Computed values

r²SCAN + SOC gives GaCdPS (R3m, rhombohedral) an intrinsic electrical conductivity in the a direction divided by the relaxation time at 900 K of 0.00017 ×10¹⁸ per Ω m s and an undoped electrical conductivity over relaxation time along the c axis at 900 K of 0.00012 ×10¹⁸ per Ω m s.
HSE06 + SOC gives AgYSe₂ (P4̄2₁m, tetragonal) an intrinsic electrical conductivity in the a direction divided by the relaxation time at 900 K of 3.2e-05 ×10¹⁸ per Ω m s and an undoped electrical conductivity over relaxation time along the c axis at 900 K of 4.3e-05 ×10¹⁸ per Ω m s.
HSE06 + SOC gives PbCuY (P6₃mc, hexagonal) an intrinsic electrical conductivity in the a direction divided by the relaxation time at 300 K of 96 ×10¹⁸ per Ω m s, an intrinsic electrical conductivity in the a direction divided by the relaxation time at 600 K of 95 ×10¹⁸ per Ω m s, an intrinsic electrical conductivity in the a direction divided by the relaxation time at 900 K of 95 ×10¹⁸ per Ω m s, an undoped electrical conductivity over relaxation time along the c axis at 300 K of 36 ×10¹⁸ per Ω m s, an undoped electrical conductivity over relaxation time along the c axis at 600 K of 37 ×10¹⁸ per Ω m s and an undoped electrical conductivity over relaxation time along the c axis at 900 K of 39 ×10¹⁸ per Ω m s.
HSE06 + SOC predicts that mixed-valence perovskite AuCsI₃ has an intrinsic electrical conductivity in the a direction divided by the relaxation time at 600 K of 0.023 ×10¹⁸ per Ω m s, an intrinsic electrical conductivity in the a direction divided by the relaxation time at 900 K of 0.40 ×10¹⁸ per Ω m s, an undoped electrical conductivity over relaxation time along the c axis at 600 K of 0.00073 ×10¹⁸ per Ω m s and an undoped electrical conductivity over relaxation time along the c axis at 900 K of 0.013 ×10¹⁸ per Ω m s.
HSE06 + SOC predicts that Ba₄AsPO (Cmcm, orthorhombic) has an intrinsic electrical conductivity in the a direction divided by the relaxation time at 600 K of 4.4e-05 ×10¹⁸ per Ω m s, an intrinsic electrical conductivity in the a direction divided by the relaxation time at 900 K of 0.0042 ×10¹⁸ per Ω m s, an intrinsic b-axis conductivity per unit relaxation time (σb/τ) at T = 600 K of 1.1e-05 ×10¹⁸ per Ω m s, an intrinsic b-axis conductivity per unit relaxation time (σb/τ) at T = 900 K of 0.0011 ×10¹⁸ per Ω m s, an undoped electrical conductivity over relaxation time along the c axis at 600 K of 4.4e-05 ×10¹⁸ per Ω m s and an undoped electrical conductivity over relaxation time along the c axis at 900 K of 0.0042 ×10¹⁸ per Ω m s.
r²SCAN + SOC gives CuYCaTe₂Se (Cmcm, orthorhombic) (remark: The undoped crystal's own electrons and holes change the coefficient by 10 μV/K or more up to 10¹⁹ per cm³ at 900 K, and the second set's often at heavier doping and lower temperature too. Those values hang on the gap, and on giving electrons and holes the same relaxation time. r2SCAN usually makes a gap too narrow. HSE06 gives these bands a gap of 1.01 eV) an intrinsic conductivity per unit relaxation time (σ/τ) at T = 600 K of 0.0042 ×10¹⁸ per Ω m s and an intrinsic conductivity per unit relaxation time (σ/τ) at T = 900 K of 0.073 ×10¹⁸ per Ω m s.
r²SCAN + SOC gives Ca2MgSb2 (Cmc21) (remark: The undoped crystal's own electrons and holes change the coefficient by 10 μV/K or more up to 10¹⁸ per cm³ at 900 K, and the second set's often at heavier doping and lower temperature too. Those values hang on the gap, and on giving electrons and holes the same relaxation time. r2SCAN usually makes a gap too narrow. HSE06 gives these bands a gap of 0.85 eV) an intrinsic electrical conductivity in the a direction divided by the relaxation time at 600 K of 0.0057 ×10¹⁸ per Ω m s, an intrinsic electrical conductivity in the a direction divided by the relaxation time at 900 K of 0.10 ×10¹⁸ per Ω m s, an intrinsic b-axis conductivity per unit relaxation time (σb/τ) at T = 600 K of 0.0020 ×10¹⁸ per Ω m s, an intrinsic b-axis conductivity per unit relaxation time (σb/τ) at T = 900 K of 0.036 ×10¹⁸ per Ω m s, an undoped electrical conductivity over relaxation time along the c axis at 600 K of 0.0036 ×10¹⁸ per Ω m s and an undoped electrical conductivity over relaxation time along the c axis at 900 K of 0.056 ×10¹⁸ per Ω m s.
r²SCAN + SOC predicts that monoclinic LaS₂ (remark: The undoped crystal's own electrons and holes change the coefficient by 10 μV/K or more up to 10¹⁸ per cm³ at 900 K, and the second set's often at heavier doping and lower temperature too. Those values hang on the gap, and on giving electrons and holes the same relaxation time. r2SCAN usually makes a gap too narrow. HSE06 gives these bands a gap of 1.33 eV) has an intrinsic conductivity per unit relaxation time (σ/τ) at T = 600 K of 0.00082 ×10¹⁸ per Ω m s and an intrinsic conductivity per unit relaxation time (σ/τ) at T = 900 K of 0.029 ×10¹⁸ per Ω m s.